DFT results

Task: estimate the DFT (r2SCAN) result for a dilute substitutional B impurity at the N site in ordered Hf0.25Ti0.75N [No. 221] (remark: with a chemical potential of -2.92 eV for the replaced atom).
Answer: heat of solution from its element -0.81 eV

Q: What does hybrid DFT (HSE06) give for a F monovacancy in tilasite (CaMg(AsO4)F)?
A: The transition level above valence band (+1/-1) is 4.23 eV and the transition level below conduction band (+1/-1) is 2.08 eV.

Task: estimate the DFT (r2SCAN) result for 8H-ZnS (10-10) (Zn2S2 termination above Zn3S3, from the bulk band edges).
Answer: electron affinity 3.83 eV
Experiment gives ZnS (cubic, F-43m) an electron affinity of 3.9 eV (298 K).

Task: estimate the hybrid DFT (HSE06) result for Ba3Al2As4 (011) [No. 62] (Ba termination above As, from the bulk band edges).
Answer: electron affinity 2.17 eV

Q: What does r2SCAN+rVV10 give for β-ReCl4 (001) [No. 13] (Cl termination above Cl and Cl)?
A: The moment within spheres of topmost atoms (Re) is 1.27 μB.

Task: estimate the DFT (r2SCAN) result for a random solid solution of B0.938Mo0.062P [No. 216].
Answer: formation energy -0.35 eV per atom

Q: What does hybrid DFT (HSE06) give for a Sn interstitial in perovskite BaSnO3 (remark: further charges may be stable)?
A: The transition level above valence band (+1/0) is 2.51 eV and the transition level below conduction band (+1/0) is 0.00 eV.

Task: estimate the r2SCAN+rVV10 with HSE06 band edges result for Ge on P's site in orthorhombic SiP [Cmc21] (site 4a at 0 0.0 0.64).
Answer: transition level above valence band (0/-1) 0.54 eV and transition level below conduction band (0/-1) 1.33 eV